DFT results

Within PBEsol, YbRuO3 (Pnma) is found to have a density of states within about 0.4 eV of the Fermi level of 1.935 states/eV per atom, a spin polarisation near the Fermi level of -58.74 % and a largest spin moment on one atom of 0.715 μB.
NbS2 (P63/mmc) was studied in HSE06+D3(BJ), where its density of states within about 0.4 eV of the Fermi level equals 0.480 states/eV per atom.
Within PBEsol, FeNi9Cu2 (P4/mmm) (uniaxial strain ε = -1.2% along [001]) is found to have a density of states within about 0.4 eV of the Fermi level of 1.177 states/eV per atom, a spin polarisation near the Fermi level of -49.45 %, a largest spin moment on one atom of 2.713 μB, an energy relative to the unstrained cell of 0.705 meV/atom and a uniaxial stress, positive in tension of -1.786 GPa.
NbNi2Al8 (Immm) was studied in LDA (remark: doubtful: the average over energy may be far from the value at the Fermi level itself, and can even change the other way), where its density of states within about 0.4 eV of the Fermi level equals 0.320 states/eV per atom.
Within BEEF-vdW, PbSi5Ge6 (P3m1) (at 0.5 GPa) is found to have a density of states within about 0.4 eV of the Fermi level of 0.173 states/eV per atom.
Hf4SiC3 (P6_3/mmc) was studied in LDA (remark: doubtful), where its density of states within about 0.4 eV of the Fermi level equals 0.200 states/eV per atom.
Within HSE06, Zr5Se8Te2 (P3m1) (-3% (0001) biaxial strain) is found to have a density of states within about 0.4 eV of the Fermi level of 0.162 states/eV per atom.
V2TiReS8 (Pmm2) (Pmm2 order with 57% unlike pairs) was studied in HSE06+D3(BJ), where its density of states within about 0.4 eV of the Fermi level equals 0.088 states/eV per atom, its spin polarisation near the Fermi level equals 45.56 % and its largest spin moment on one atom equals 1.001 μB.